HSE06 gives a Rh substitutional on Hf in m-HfO₂ (charge 0, spin 1/2, about C1 symmetry, nucleus: Hf with 7 O at 2.04 to 2.22 Å, 3.17 Å from the atom with the most spin) (remark: hardly checked against measurements for such a metal; the isotropic part lacks core polarization) a principal ¹⁷⁷Hf hyperfine value (smallest in size) of 13.1 MHz, a principal ¹⁷⁷Hf hyperfine value (middle in size) of 13.7 MHz and a principal ¹⁷⁷Hf hyperfine value (largest in size) of 16.5 MHz.